orthorhombic bismuth tantalate by r²SCANh => theoretical band gap 4.4 eV; vs experimental value: BiTaO4 (phase not stated): band gap = 2.6 eV
IrTiMn2O6 (R3) by r²SCAN+U => highest magnetic moment on any atom 4.01 μB, spontaneous magnetization 0.96 T, spin polarization ratio at the Fermi energy (absolute value) 100 %, energy change from FM to the most stable non-FM ordering 16.3 meV per magnetic atom